At the LAK on r2SCAN geometries level, a Ga atom (bonded to 5 O at 1.83 to 2.18 Å) in a-InGaZnO4 obtained at a quenching rate of 3 K ps⁻¹ (quenched structure 5, no defects) (remark: such values missed their lab check; a learned potential made the glass) shows a ⁷¹Ga quadrupole coupling C_Q (eQV_zz/h) of 12.5 MHz. At the rev-vdW-DF2 level, titanium incorporated at one Si lattice site 4.1 Å beneath the NbSi2(10-12) surface (Si-terminated) shows a z(Ti) − z(top atoms of clean surface) of -4.03 Å, a distance of Ti from the ideal lattice position of 0.16 Å, a closest titanium–silicon contact distance of 2.64 Å, a closest titanium–niobium contact distance of 2.70 Å, a net Bader charge of Ti of 1.03 e and a largest host-lattice atomic displacement u_max of 0.21 Å. At the r2SCAN+rVV10 on rescaled rev-vdW-DF2 geometries level, the hexagonal MoSi2(10-11) surface (Si-terminated) containing one Zn-on-Mo point defect at a depth of 4.6 Å (remark: the same calculation in rev-vdW-DF2 missed its lab check on pure metals) shows a substitution energy of Zn for Mo relative to bulk Zn and bulk Mo of 3.59 eV. At the PBE0-D3(BJ)/SMD//B3LYP-D4 with no outer waters level, the aqueous conversion of [Mn(NH2OH)(OH)(H2O)4]⁺ (octahedral, sextet, ligand bound by 1 amine N, protonated at O on N) to [Mn(NH2O)(H2O)4]⁺ (trigonal bipyramidal, sextet, ligand bound by 1 O on N) (balanced by liquid water; ligand, in any protonation state: hydroxylamine) (remark: not checked against measurements) shows a ΔG⦵ at 25 °C of 22.6 kJ mol⁻¹. According to transition-state theory on r2SCAN+rVV10, the reaction [I]* + HfCl4 → Cl* + [I]HfCl3* at a full inhibitor layer of iodoethane (bound by EtI → C2H4* + I* + ½ H2; 2.7 per nm²), less one molecule per cell, on bare tungsten(110) (surface cell area 1.48 nm², p = 10 Pa) (remark: not checked against measurements; the reference layer relaxed to a lower form; with estimated vibrations) has an Arrhenius activation energy of the reaction from the adsorbed state at 250 °C of 0.53 eV, a log10 of the prefactor of the reaction from the adsorbed state in s⁻¹ at 250 °C of 13.1, a log10 of the rate constant from the adsorbed state in s⁻¹ at 250 °C of 8.0, a log10(k_−1/s⁻¹) for the reverse step at 250 °C of 5.1 and a log10 of the forward turnover frequency in s⁻¹ at 250 °C, neglecting the reverse reaction of 4.1. At the RPBE level, the Σ13 (431)[-111] symmetric tilt grain boundary in fcc Ag (remark: not checked against measurements) shows a separation energy of 0.92 J/m^2. At the HSE level, a single oxygen vacancy with 2 extra H near the amorphous SiO2/amorphous InGaZnO4 heterointerface (model 2) (0.5 Å deep in a-InGaZnO4, measured from interface 2) (remark: one site in one model) shows a spin-only total magnetic moment of the supercell, charge state +2 of 0.00 Bohr magnetons. According to HSE06 on r2SCAN geometries, a Zn atom (neighbours O at 1.90, 1.92, 1.99 and 2.12 Å; nearest metal Ga at 2.83 Å; 6.59 Å from the defect) at an O vacancy (charge +1; the missing O was bonded to 3 In and 1 Zn; nearest metals In at 2.3 Å, In at 2.4 Å, Zn at 2.5 Å, In at 2.8 Å and Ga at 3.0 Å) in amorphous In-Ga-Zn-O (In:Ga:Zn = 2:1:3) (remark: not checked against measurements; a learned potential made the glass; the isotropic part lacks core polarization; this form is never the stable one in HSE06) has a ⁶⁷Zn isotropic hf coupling of -6.4 MHz, a smallest-magnitude ⁶⁷Zn A-tensor principal component of -5.6 MHz, a ⁶⁷Zn HFC tensor principal value of intermediate magnitude of -6.5 MHz and a ⁶⁷Zn hyperfine coupling Azz (largest-magnitude principal value) of -7.1 MHz. At the r²SCAN level, Te-substituted Pca2₁ Hf0.5Zr0.5O2, 12.5% of cation sites (mechanically free, single SQS configuration Hf14Zr14Te4O64, uniform polarization flip, spacer layers turn polar and polar layers turn into spacers) (remark: not checked against measurements) shows an energy of the switched state relative to the initial state, with the dopant sites unchanged of 5.9 meV per formula unit and a half the switched polarization along c of 42.3 μC/cm². At the PBEsol on r2SCAN geometries level, Ru migration by the vacancy mechanism in TaC (Fm-3m) (on Ta's site, paired with a vacancy of Ta) (remark: not checked against measurements) shows a vacancy–solute binding energy, positive for attraction of 0.23 eV. At the ωB97M-V/C-PCM//B3LYP-D4 level, the wet-etch step in which aqueous F⁻ breaks the Si-Ge bond of the SiGe cluster model SiHF2-GeH3 (with 3 extra explicit water molecules and 1 M etchant, via an associative route) (remark: this method missed its lab check; ωB97M-V's barriers for Ge and SiGe are far above those from measured etch rates) shows a maximum Gibbs energy rise from the reactants or any minimum to a later transition state at 25 °C of 42.9 kJ mol⁻¹ and a lg(k/s⁻¹) per bond from Eyring theory at 25 °C and c(etchant) = 1 mol/L of 5.3. According to r²SCAN, a Ga atom (bonded to 4 O; 3.73 Å from the defect) at an O vacancy holding two H (charge 0; as two H on metals; the missing O was bonded to 3 Ga; nearest metals Ga at 1.8 Å, Ga at 1.8 Å, Ga at 2.5 Å, Ga at 3.1 Å and Ga at 3.5 Å) in Ga2O3 with an amorphous structure (remark: such values missed their lab check; a learned potential made the glass) has a ⁷¹Ga quadrupole coupling C_Q (eQV_zz/h) of 31.7 MHz and an EFG asymmetry parameter η of 0.85.